| formula | space group | system | method | net Bader charge on Al in the ground state [e] | Δq_Bader(Al) relative to the pristine bulk [e] |
|---|---|---|---|---|---|
| alpha-Al2O3 | R-3c, No. 167 | sulfur-for-oxygen substitution, charge 0, atom: Al with 5 O at 1.80 to 2.07 Å and 1 S at 2.10 Å, 2.1 Å from the defect | r2SCAN | 2.48 | -0.03 |